Computed values

Crystal	Method	Remark	Co-C bond length in the transition state (breaking bond) [angstrom]	abs(ν_imag) at the TS, rigid slab [cm^-1]	Bader charge on the adsorbate in the transition state (net) [e]	ZPE correction to E_a,fwd [eV]
reaction CoCp(CO)* → Co(CO)* + (Cp)* on Co/Si-terminated CoSi(100)	rev-vdW-DF2	-	2.88	48	-0.92	-0.07
dissociation step *Co(CH2CHCH)(CO)3 → *Co(CO)3 + *CH2CHCH on the (0001) facet of Co	rev-vdW-DF2	the saddle is mainly another motion than the bond's breaking	3.43	69	-1.41	0.00
reaction CoCp(CO)2* → CoCp(CO)* + CO* on Al/Co-terminated CoAl(110)	rev-vdW-DF2	the program warned about an electronic state; it probably has a faster way to split	2.32	56	-1.21	0.00